compound, symmetry, theory, E_f [eV atom⁻¹]
olivine-type lithium cobalt arsenate, -, r²SCAN+U, -1.7
Be4Zn7Si5B2O24, P1, DFT-HSE06, -2.4
AlInCuTe4, P4/nmm, r²SCAN+rVV10, -0.2
Bi4SnIn2Cd, I-42m, r²SCAN+rVV10, 0.0